{"compound": "bare (0001) β-Si3N4", "system": "F atom (in C5HF6O2; bonded to C; one of 6 alike) of reacted hexafluoroacetylacetone (enol) (split into C5HF6O2 (on N and Si) and H (on N)), surface coverage 0.67 nm⁻²", "method": "r2SCAN ΔSCF on r2SCAN+rVV10 geometries", "remark": "its lab check passed, but had no case like this; the surface is metastable, as it has a lower form; other products may be lower", "E_B(F 1s) (adsorbate-free surface E_vac = 0, calibrated to one experimental line) [eV]": 693.08}
{"compound": "F-terminated monoclinic HfO2(001) (7.6 bridging F/nm²)", "system": "F atom (bonded to C, and to Hf of the surface) of intact adsorbed CHF3, surface coverage 0.95 nm⁻²", "method": "HSE06 ΔSCF on r2SCAN+rVV10 geometries", "remark": "its lab check passed, but had no case like this; one of several forms of this termination; the surface is metastable, as it has a lower form", "E_B(F 1s) (adsorbate-free surface E_vac = 0, calibrated to one experimental line) [eV]": 693.91}
{"compound": "(2×1)-reconstructed Si(100) surface with each dimer atom capped by one F", "system": "F atom (bonded to Si of the surface; one of 3 alike) of reacted NF3 (split into N (on Si) and 3 × F (on Si)), surface coverage 0.85 nm⁻²", "method": "PBEsol ΔSCF on r2SCAN+rVV10 geometries", "remark": "other products may be lower", "E_B(F 1s) (adsorbate-free surface E_vac = 0, calibrated to one experimental line) [eV]": 692.97}
{"compound": "clean bixbyite In2O3(111) surface", "system": "F atom (bonded to 2 In of the surface; F-surface In 2.20 to 2.24 Å; one of 2 alike) of reacted NF3 (split into NO (with O from the slab, on O) and 3 × F (on In)), surface coverage 0.56 nm⁻²", "method": "HSE06 ΔSCF on r2SCAN+rVV10 geometries", "remark": "its lab check passed, but had no case like this; other products may be lower", "E_B(F 1s) (adsorbate-free surface E_vac = 0, calibrated to one experimental line) [eV]": 688.83}
{"compound": "(OH + H)/AlN(10-10) (one Al-OH bond per top Al, one N-H bond per top N)", "system": "F atom (in F5W; bonded to W; one of 5 alike) of the adsorbed product of the step O-H* + WF6 → O-WF5* + HF, surface coverage 1.08 nm⁻²", "method": "r2SCAN ΔSCF on r2SCAN+rVV10 geometries", "remark": "its lab check passed, but had no case like this; the surface is metastable, as it has a lower form; the product may have lower forms", "E_B(F 1s) (adsorbate-free surface E_vac = 0, calibrated to one experimental line) [eV]": 690.93}
{"compound": "clean Ge(100)-p(2×2) surface with asymmetric dimers", "system": "F atom (bonded to Ge of the surface; F-surface Ge 1.77 Å) of reacted SF4 (split into F2S (on Ge) and 2 × F (on Ge)), surface coverage 0.78 nm⁻²", "method": "PBEsol ΔSCF on r2SCAN+rVV10 geometries", "remark": "its lab check passed, but had no case like this; other products may be lower", "E_B(F 1s) (adsorbate-free surface E_vac = 0, calibrated to one experimental line) [eV]": 688.50}
{"compound": "Al2O3/Al0.25Ga0.75N(0001)", "system": "added F atom (bonded to 1 Ga at 1.83 Å and 1 Al at 1.96 Å with an angle of 136°; 0.7 Å into the amorphous Al2O3 from the interface at the Ga face (0001) of Al0.25Ga0.75N) at a Ga dangling bond (backed by three N) with added F (charge 0; 0.2 Å into the Al0.25Ga0.75N from the interface at the Ga face (0001) of Al0.25Ga0.75N) in a stack", "method": "PBEsol ΔSCF on HSE06 geometries", "remark": "atoms' shifts narrowly missed their lab check; one small model of the interface; the glass has partly ordered", "F 1s line position on the binding-energy scale (Al0.25Ga0.75N VBM at zero, calibrated to one measured line) [eV]": 683.99}
{"compound": "pristine anatase TiO2(101)", "system": "F atom (bonded to C, and to Ti of the surface) of intact adsorbed CHF3, surface coverage 0.86 nm⁻²", "method": "r2SCAN ΔSCF on r2SCAN+rVV10 geometries", "remark": "its lab check passed, but had no case like this", "E_B(F 1s) (adsorbate-free surface E_vac = 0, calibrated to one experimental line) [eV]": 693.39}
{"compound": "buckled-dimer Si0.5Ge0.5(100)p(2×2) surface without adsorbates", "system": "F atom (in F5W; bonded to W; F-W 1.85 Å; one of 3 alike) of reacted WF6 (split into F5W (on Ge and Si) and F (on Si)), surface coverage 0.82 nm⁻²", "method": "PBEsol ΔSCF on r2SCAN+rVV10 geometries", "remark": "its lab check passed, but had no case like this; one random arrangement of the alloy; other products may be lower; less sure, as electrons probably drifted into a level that the hole pulls down", "E_B(F 1s) (adsorbate-free surface E_vac = 0, calibrated to one experimental line) [eV]": 689.96}
{"compound": "bare β-Ga2O3(010)", "system": "F atom (bonded to 2 Ga of the surface; one of 3 alike) of reacted NF3 (split into NO (with O from the slab, with no bond to the surface) and 3 × F (on Ga)), coverage 0.73 per nm²", "method": "r2SCAN ΔSCF on r2SCAN+rVV10 geometries", "remark": "its lab check passed, but had no case like this; the surface is metastable, as it has a lower form; other products may be lower", "E_B(F 1s) (adsorbate-free surface E_vac = 0, calibrated to one experimental line) [eV]": 691.18}
{"compound": "bare alpha-Al2O3 (0001)", "system": "F atom (bonded to C, and to Al of the surface) of intact adsorbed CH3F, surface coverage 0.73 nm⁻²", "method": "r2SCAN ΔSCF on r2SCAN+rVV10 geometries", "remark": "its lab check passed, but had no case like this; less sure, as electrons probably drifted into a level that the hole pulls down", "E_B(F 1s) (adsorbate-free surface E_vac = 0, calibrated to one experimental line) [eV]": 693.99}
{"compound": "unfunctionalized (0001) face of hexagonal La2O3", "system": "F atom (bonded to C, and to La of the surface) of intact adsorbed hexafluoroacetylacetone (enol), surface coverage 0.83 nm⁻²", "method": "PBEsol ΔSCF on r2SCAN+rVV10 geometries", "remark": "its lab check passed, but had no case like this; a little less sure, as it converged slowly", "E_B(F 1s) (adsorbate-free surface E_vac = 0, calibrated to one experimental line) [eV]": 692.72}
{"compound": "hydroxyl-covered monoclinic ZrO2(-111) with a bridging OH density of 4.5 × 10¹⁴ cm⁻²", "system": "F atom (bonded to Si) of intact adsorbed SiF4, surface coverage 0.75 nm⁻²", "method": "PBEsol ΔSCF on r2SCAN+rVV10 geometries", "remark": "its lab check passed, but had no case like this; a bond of the surface opens", "E_B(F 1s) (adsorbate-free surface E_vac = 0, calibrated to one experimental line) [eV]": 690.11}
{"compound": "clean Co(0001) surface", "system": "F atom (bonded to 3 Co of the surface; one of 2 alike) of the adsorbed product of the step WF5* → WF4* + F* (earlier: WF6 dissociates at its bond to F), surface coverage 1.19 nm⁻²", "method": "PBEsol ΔSCF on r2SCAN+rVV10 geometries", "remark": "its lab check passed, but had no case like this; the product may have lower forms", "binding energy of the F 1s photoemission line (zero at the Fermi level, calibrated using one measured line) [eV]": 683.81}